diamond (carbon), nitrogen-vacancy (NV) center, charge 0, spin 1/2, about Cs symmetry, nucleus: C with 4 C at 1.53 to 1.55 Å, 2.42 Å from the atom with the most spin, mean of 2 alike, the higher in isotropic coupling's size of 2 such by DD-PBE0 on HSE06 geometries (remark: may be spin-contaminated) => isotropic ¹³C hyperfine coupling a 32.4 MHz, axial ¹³C hyperfine coupling b (A∥ = a + 2b) 4.80 MHz, net spin on the atom (in its Voronoi cell) 0.038 electrons
4H-silicon carbide, Si-site Be complexed with C-site N, 4H polytype, charge 0, spin 1/2, on the hexagonal site of C and the hexagonal site of Si, about Cs symmetry, nucleus: C with 1 Be at 1.81 Å and 3 Si at 1.85 to 1.87 Å, 3.17 Å from the atom with the most spin, mean of 2 alike by r²SCAN on HSE06 geometries (remark: in a test radical the isotropic part was over 25% off the all-electron value) => isotropic ¹³C hyperfine coupling a 18.1 MHz, axial ¹³C hyperfine coupling b (A∥ = a + 2b) 7.11 MHz